Compound	Symmetry	Case	Theory	Remark	Result
zinc-blende aluminium arsenide	-	Sr$_\text{Al}$ defect	HSE06	not converged with the cell's size; not checked against measurements	(0/+1) CTL above the VBM 0.42 eV; donor ionization energy (0/+1) 1.67 eV
alpha-quartz silicon(IV) oxide	P3$_2$21	Ga$_\text{Si}$-S$_\text{O}$ associate, charge +1	r2SCAN	such values missed their lab check	ΔE$_B$(O 1s) w.r.t. perfect bulk (initial-state approx., 1 atom, 1.9 Å from defect center) 2.43 eV; initial-state O 1s core-level binding-energy shift relative to the perfect crystal (single atom 2.2 Å from the defect center, lower value of the 2 inequivalent sites at that distance) 0.33 eV; O 1s BE(defective) − BE(pristine), initial state only, single atom, higher-valued of 2 kinds of site at 2.2 Å from the defect centre 0.44 eV; ΔE$_B$(Si 2p) w.r.t. perfect bulk (initial-state approx., 1 atom, 2.8 Å from defect center) 1.67 eV; ΔE$_B$(O 1s) w.r.t. perfect bulk (initial-state approx., 1 atom, 3.0 Å from defect center) 2.60 eV; ΔE$_B$(O 1s) w.r.t. perfect bulk (initial-state approx., 1 atom, 3.1 Å from defect center) 1.79 eV
gas-phase bond fission of HfH$_2$Cl$_2$ yielding HfHCl$_2$ + H	-	-	PBE0-D3(BJ)//ωB97X-D3(BJ)	not checked against measurements	bond dissociation energy D_0 3.17 eV
CH$_3$CH(O)CH$_2$NCH* ⟶ CH$_3$CH(O)CH$_2$NC* + H* at the Ni-terminated (100) facet of δ-phase Ni$_2$Si (lattice constants b < a < c)	-	-	r2SCAN+rVV10//rev-vdW-DF2	the same calculation in rev-vdW-DF2 missed its lab check	barrier height from the adsorbed reactant to the transition state 0.88 eV